First-principles data

Within r²SCAN, tetragonal Bi3Ca7O2 (space group #139) is found to have a C33 of 39.39 GPa, a C44 of 31.60 GPa, an isotropic Poisson ratio (VRH) of 0.267, a longitudinal sound speed in the polycrystalline material of 3.852 km s⁻¹, a speed of sound (shear waves, polycrystal) of 2.170 km s⁻¹ and a Debye temperature from elastic wave velocities of 245.2 K. Within r²SCAN, rhombohedral Y5As (space group #166) is found to have a C33 of 71.44 GPa, a C44 of 14.71 GPa, an isotropic Poisson ratio (VRH) of 0.306, a longitudinal sound speed in the polycrystalline material of 3.852 km s⁻¹, a speed of sound (shear waves, polycrystal) of 2.038 km s⁻¹ and a Debye temperature from elastic wave velocities of 213.6 K.